We ran r²SCAN0 on a neutral Sb vacancy (next to 3 Al and 1 Ga) in Ga2AlSb3 (P63mc) (36-atom cell) (remark: doubtful) and found that its total spin magnetic moment of the cell is 1 Bohr magnetons.